Computed values

PBEsol run on ZrTiO4 [Pmn21] finished: first-shell Ti bond distance (max.) = 1.995 Å
PBE run on TiSi₂O₆ [#21], (001) biaxial strain, ε = -1% finished: first-shell Ti bond distance (max.) = 1.812 Å, lattice strain perpendicular to the (001) planes = 1.235 %
PBE run on TiSi [#65], (001) biaxial strain, ε = +1% finished: first-shell Ti bond distance (max.) = 2.836 Å, lattice strain perpendicular to the (001) planes = -0.782 %
PBE run on TiW2 [Cmmm], -0.75% biaxial strain in the (001) plane finished: first-shell Ti bond distance (max.) = 3.206 Å, lattice strain perpendicular to the (001) planes = 0.828 %